Calculated properties

Pd1 Se2 Sn1 (space group R3̄m, No. 166), (112̄0)-oriented surface, thickness t = 5.9 Å by HSE06 → DOS within ~0.2 eV of E_F 0.521 states/eV per atom